Simulation summary

With r²SCAN, we obtain for the 121Sb Mössbauer effect in cubic double perovskite Sr₂GaSbO₆ an isomer shift against InSb (Sb) of 8.92 mm/s and a quadrupole coupling (Sb) of 0.00 mm/s. With r2SCAN+rVV10, we obtain for the 121Sb Mössbauer spectrum of SbF3 in Ama2 an isomer shift against InSb (Sb) of -7.00 mm/s, a quadrupole coupling (Sb) of 15.69 mm/s, a field gradient Vzz (Sb) of -35.8 ×10²¹ V/m² and a field gradient's asymmetry (Sb) of 0.03. With r²SCAN, we obtain for the 121Sb Mössbauer effect in iron tin antimonide (Fe₄SnSb₁₂) in Im-3 an isomer shift against InSb (Sb) of -0.97 mm/s, a quadrupole coupling (Sb) of 8.66 mm/s, a field gradient Vzz (Sb) of -19.7 ×10²¹ V/m² and a field gradient's asymmetry (Sb) of 0.67. With r²SCAN, we obtain for the 121Sb Mössbauer effect in Rb₃BiSb₂O₆ in P-3m1 an isomer shift against InSb (Sb) of 0.23 mm/s, a quadrupole coupling (Sb) of 12.19 mm/s, a field gradient Vzz (Sb) of -27.8 ×10²¹ V/m² and a field gradient's asymmetry (Sb) of 0.00. Calculations on the 121Sb Mössbauer effect in cesium sodium platinum antimonide (CsNaPtSb₂) in Cmcm with r2SCAN+rVV10 yield an isomer shift against InSb (Sb) of 0.03 mm/s, a quadrupole coupling (Sb) of -9.38 mm/s, a field gradient Vzz (Sb) of 21.4 ×10²¹ V/m² and a field gradient's asymmetry (Sb) of 0.29. With r2SCAN+rVV10, we obtain for the 121Sb Mössbauer effect in InSbS₄ in P2/m an isomer shift against InSb (Sb) of 2.64 mm/s, a quadrupole coupling (Sb) of 2.82 mm/s, a field gradient Vzz (Sb) of -6.42 ×10²¹ V/m² and a field gradient's asymmetry (Sb) of 0.15. Calculations on the 121Sb Mössbauer spectrum of MnSbSe4 in C2/m with r2SCAN+rVV10 yield an isomer shift against InSb (Sb) of -3.12 mm/s, a quadrupole coupling (Sb) of -0.84 mm/s, a field gradient Vzz (Sb) of 1.91 ×10²¹ V/m² and a field gradient's asymmetry (Sb) of 0.03. Calculations on the 121Sb Mössbauer effect in FrSnSbTe₃ in P2₁/m with r2SCAN+rVV10 yield an isomer shift against InSb (Sb) of -7.02 mm/s, a quadrupole coupling (Sb) of 0.98 mm/s, a field gradient Vzz (Sb) of -2.23 ×10²¹ V/m² and a field gradient's asymmetry (Sb) of 0.65. With r²SCAN, we obtain for the 121Sb Mössbauer spectrum of NiCuSb2 in P-3m1 an isomer shift against InSb (Sb) of -0.60 mm/s, a quadrupole coupling (Sb) of -3.05 mm/s, a field gradient Vzz (Sb) of 6.95 ×10²¹ V/m² and a field gradient's asymmetry (Sb) of 0.00. With r²SCAN, we obtain for the 121Sb Mössbauer effect in AgCu₂SbS₄ in I-42m an isomer shift against InSb (Sb) of -0.17 mm/s, a quadrupole coupling (Sb) of 0.37 mm/s, a field gradient Vzz (Sb) of -0.83 ×10²¹ V/m² and a field gradient's asymmetry (Sb) of 0.00. Calculations on the 121Sb Mössbauer spectrum of Rb2LiSbCl6 in Fm-3m with r2SCAN+rVV10 yield an isomer shift against InSb (Sb) of -10.96 mm/s and a quadrupole coupling (Sb) of 0.00 mm/s. With r²SCAN, we obtain for the 121Sb Mössbauer effect in NiAs-type CrSb an isomer shift against InSb (Sb) of 0.84 mm/s, a quadrupole coupling (Sb) of -3.10 mm/s, a field gradient Vzz (Sb) of 7.07 ×10²¹ V/m² and a field gradient's asymmetry (Sb) of 0.00. Calculations on the 121Sb Mössbauer effect in plutonium mercury indium antimonide (PuHgInSb) in Pmmm with r2SCAN+rVV10 yield an isomer shift against InSb (Sb) of -0.61 mm/s, a quadrupole coupling (Sb) of -14.15 mm/s, a field gradient Vzz (Sb) of 32.3 ×10²¹ V/m² and a field gradient's asymmetry (Sb) of 0.24. With r²SCAN, we obtain for the 121Sb Mössbauer effect in Mg₆Sb₂N in Fm-3m an isomer shift against InSb (Sb) of 0.38 mm/s and a quadrupole coupling (Sb) of 0.00 mm/s. Calculations on the 121Sb Mössbauer effect in gold indium antimonide (Au₃In₂Sb) in Cmcm with r²SCAN yield an isomer shift against InSb (Sb) of -2.07 mm/s, a quadrupole coupling (Sb) of 3.48 mm/s, a field gradient Vzz (Sb) of -7.94 ×10²¹ V/m² and a field gradient's asymmetry (Sb) of 0.20. Calculations on the 121Sb Mössbauer effect in RbZn₄SbO₇ in P6₃mc with r²SCAN yield an isomer shift against InSb (Sb) of 7.74 mm/s, a quadrupole coupling (Sb) of -0.28 mm/s, a field gradient Vzz (Sb) of 0.63 ×10²¹ V/m² and a field gradient's asymmetry (Sb) of 0.00.